First-principles data

Crystal  Symmetry  Functional  Theoretical Eg [eV]
rhombohedral Ca2SbI  No. 166  LAK  1.45